Computed values

When a Zn atom (bonded to 4 O; 2.72 Å from the defect) at interstitial H (charge -1; as H on metal; nearest metals Zn at 1.6 Å, Zn at 1.7 Å, Zn at 2.0 Å, Zn at 2.7 Å and Zn at 3.4 Å) in amorphous Ga-Zn oxide (Ga:Zn = 1:2) is calculated with LAK on r2SCAN geometries (remark: such values missed their lab check; a learned potential made the glass; usually not the lowest form at this charge), the quadrupole coupling C_Q of ⁶⁷Zn is -33.5 MHz.

We ran HSE06 on a S substitutional on N next to a Ca substitutional on Ga in wurtzite gallium mononitride (charge +1, spin 1/2, about Cs symmetry, nucleus: Ga with 4 N at 1.92 to 1.95 Å, 1.95 Å from the atom with the most spin, mean of 2 alike) and found that its quadrupole coupling eQVzz/h of ⁶⁹Ga is 19.7 MHz, its field-gradient asymmetry η is 0.47, its net spin on the atom (in its Voronoi cell) is -0.008 electrons, its net s spin on the atom (in its PAW sphere) is -0.006 electrons, its net p spin on the atom (in its PAW sphere) is -0.012 electrons and its net d spin on the atom (in its PAW sphere) is 0.008 electrons.

We ran r2SCAN on manganese at the coincidence-lattice interface of rhodium (111) with the nitrogen-terminated (111) face of TiN (solute coverage 1 atom per 1.00 nm², 16:13 coincidence cell, 13.9° rotation, TiN strained -0.4% and -0.4%) (remark: not checked against measurements; an idealized interface, with no sites tried inside the TiN) and found that its segregation energy from a substitutional site in bulk Rh (negative if bound) (most stable site) is -0.64 eV.

We ran HSE06 on r2SCAN geometries on F-43m ZnTe containing 5.6×10²⁰ cm⁻³ of Cl_Te defects (3.12% of Te sites) (ordered neutral dopants, r2SCAN+rVV10 lattice parameters of the pristine host, spin-orbit coupling neglected) (remark: not checked against measurements; its carriers are neither clearly free nor bound) and found that its energy of the conduction valley at L relative to the band edge (undoped host) is 0.396 eV.

When one impact of a neutral 15 eV Ar atom on bare amorphous Al₂O₃ (at normal incidence, aim 0.1 Å from the highest Al, passing 0.10 Å from Al 0.5 Å beneath the top and 1.69 Å from O at the top, slab at T = 0 K) is calculated with PBEsol on r2SCAN geometries (remark: not checked against measurements; one trajectory, not a mean; a learned potential made the glass), the lasting energy change (of the relaxed slab and whatever left it, at rest, over the untouched slab and the free projectile) is 0.36 eV.

We ran HISS on S on O's site in β-Ga2O3 in C2/m (on the O site with 3 Ga neighbours at a mean 1.91 Å, net spin 1 μB at charge +3 and 0 μB at charge +2) (remark: one charge is never the lowest (negative U); this method missed its lab check) and found that its transition level above valence band (+3/+2) is 1.09 eV and its transition level below conduction band (+3/+2) is 4.30 eV.

We ran HSE06 on a Ga vacancy near the interface of SiO2 on GaN(1-100) (6.2 Å into the GaN from interface 2, at a site bonded to 4 N) (remark: one site in one model; the defect moves or rebonds away from this site; this method missed its lab check) and found that its transition level above valence band of amorphous SiO2 (+2/0) is 2.19 eV and its transition level below conduction band of amorphous SiO2 (+2/0) is 5.28 eV.

When coordination of the CN⁻ anion to [Fe(CN)₂(H₂O)₄]⁺ in water to yield neutral [Fe(CN)₃(H₂O)₃] and release one H₂O (ligand, in any protonation state: cyanide) is calculated with PBE0-D3(BJ)/SMD//B3LYP-D4 with 12 explicit outer waters (remark: the same calculation in ωB97M-V/SMD missed its lab check; the method's mean absolute error on like measurements is 3.3 log units), the log10 of the binding constant at 25 °C is 12.1.

When MgZnO₂ (Pmc2₁) with 12.5% Al substitution for Zn (2.6×10²¹ cm⁻³) (ordered alloy, periodically repeated neutral dopants, lattice constants fixed at the undoped r2SCAN values, no SOC) is calculated with LAK on r2SCAN geometries (remark: the same calculation in HSE06 missed its lab check), the rise of the absorption edge (undoped host with as many electrons in rigid bands) is 1.577 eV, the optical effective mass (undoped host with as many electrons in rigid bands) is 0.596 m_e and the unscreened plasma energy (undoped host with as many electrons in rigid bands) is 2.47 eV.

When an O vacancy near the interface of orthorhombic HfO2(100) on amorphous SiO2 (1.8 Å into the orthorhombic HfO2 from interface 1, at a site bonded to 3 Hf) is calculated with HISS (remark: one site in one model; a metastable level in HSE06; the same calculation in HSE06 missed its lab check), the transition level above valence band of orthorhombic HfO2 (+1/0) is 4.64 eV, the transition level above valence band of orthorhombic HfO2 (0/-1) is 6.03 eV and the transition level above valence band of orthorhombic HfO2 (-1/-2) is 5.52 eV.

We ran transition-state theory on r2SCAN+rVV10 on the reaction H2O → OH* + H* (dissociative adsorption) on GaAs(110) surface without adsorbates (in-plane supercell area 1.35 nm²) (remark: this method missed its lab check on barriers) and found that its log10 of the rate of crossing the barrier in s⁻¹ (from the gas at 1 Torr, per free site, 200 °C) is -2.6, its log10 of the rate of crossing the barrier in s⁻¹ (from the gas at 1 Torr, per free site, 300 °C) is -1.7, its log10 of the rate of crossing the barrier in s⁻¹ (from the gas at 1 Torr, per free site, 400 °C) is -1.1, its log10 of the rate constant of crossing the barrier in s⁻¹ (from the adsorbed state, 100 °C) is -5.4, its log10 of the rate constant of crossing the barrier in s⁻¹ (from the adsorbed state, 200 °C) is -1.5 and its log10 of the rate constant of crossing the barrier in s⁻¹ (from the adsorbed state, 300 °C) is 1.0.

We ran transition-state theory with Eckart tunneling on PBE0-D3(BJ)//ωB97X-D3(BJ) on the silyl-transfer reaction MoO₂Br₂ + Si₂Cl₆ → MoO₂(SiCl₃)Br + SiBrCl₃ in the gas phase (remark: not checked against measurements) and found that its log10 of the rate constant in cm³ molecule⁻¹ s⁻¹ (100 °C, high-pressure limit) is -47.2, its log10 of the rate constant in cm³ molecule⁻¹ s⁻¹ (200 °C, high-pressure limit) is -40.6, its log10 of the rate constant in cm³ molecule⁻¹ s⁻¹ (300 °C, high-pressure limit) is -36.3 and its log10 of the rate constant in cm³ molecule⁻¹ s⁻¹ (400 °C, high-pressure limit) is -33.2.

We ran LAK on r2SCAN geometries on F-43m BP containing 6.7×10²⁰ cm⁻³ of Sn_B defects (1.56% of B sites) (periodic charge-neutral doping, pristine r2SCAN lattice constants, SOC not included) (remark: the same calculation in HSE06 missed its lab check) and found that its Fermi level above the valence band edge is 1.849 eV, its optical effective mass of the electrons is 0.379 m_e and its unscreened plasma energy is 1.56 eV.

We ran r2SCAN+rVV10 on a loss peak (mostly the O-H stretch of OH bonded to Zr; the lower in wavenumber of 2 such) in the infrared difference spectrum (after less before, reacting groups only, field normal to the surface, 20 cm-1 line width) of the step Zr-O-H* + Hf(NMe2)4 → Zr-O-Hf(NMe2)3* + HNMe2 (earlier: ZrCl4 binds at O-H and loses Cl as HCl, then H2O replaces the grafted group's Cl with OH, releasing HCl (three times)) on α-cristobalite SiO2(101) with 4.9 single silanols per nm² (1.6 nm² cell) (remark: such values missed their lab check in r2SCAN+rVV10; the product may have lower forms) and found that its harmonic wavenumber is 3801 cm-1.

When the reaction Si-O + H2 → Si-H + H-O of one molecule with one Si-O bond in amorphous La2Si2O7 (at one 1.59 Å bond picked for a low transition state, with the attacked Si bonded to 4 O, and the leaving O to 1 Si and 2 La at angles of 94° and 114° to the bond, in the product) is calculated with r2SCAN+rVV10 (remark: a learned potential made the glass; other bonds change too; the attacked bond doesn't fully break), the distance from the attacked Si to the leaving O is 1.69 Å, the distance from the attacked Si to the molecule's attacking H is 1.65 Å, the distance from the molecule's attacking H to the transferred H is 2.24 Å and the distance from the leaving O to the transferred H is 0.98 Å.

When a Rh substitutional on Li in LiNbO3-type lithium metatantalate (using elemental reference phases for the atomic chemical potentials) is calculated with HSE06 (remark: a hybrid suits this metal reservoir poorly; not checked against measurements), the formation energy with Fermi level in mid gap is 2.64 eV, the most stable charge with Fermi level in mid gap is 2 e, the formation energy with Fermi level at valence band top (charge +4) is -5.09 eV, the formation energy with Fermi level at valence band top (charge +3) is -4.16 eV, the formation energy with Fermi level at valence band top (charge +2) is -2.79 eV and the formation energy with Fermi level at valence band top (charge +1) is 0.99 eV.